First-principles data

Compound & Space group & Method & Magnetization M [Bohr magnetons per atom] \\
\hline
RaPtI6 & F-43m & r2SCAN+rVV10 & 0.00 \\
SrOs$_2$As$_2$ & I4/mmm & r2SCAN+rVV10 & 0.00 \\
CsHgCl$_3$ & I4/mcm & r2SCAN & 0.00 \\
SrLaNiO$_4$ & I4mm & PBE & 0.00 \\
Mn$_3$Zn & P4/mmm & r2SCAN & 0.97 \\
Hf$_3$Tl & R3m & r2SCAN & 0.00 \\
Li$_2$BaSiSe$_4$ & Ama2 & HSEsol & 0.00 \\
CaLa$_4$Te$_7$ & P$\bar{3}$m1 & r2SCAN+rVV10 & 0.00 \\
XeO$_3$ & Pnma & r2SCAN+D4 & 0.00 \\
MgS2O7 & Cm & HSE06 & 0.00 \\
NiOsSi & Pnma & r2SCAN & 0.00 \\
Y$_2$MnS$_4$ & Fd$\bar{3}$m & r2SCAN & 0.00 \\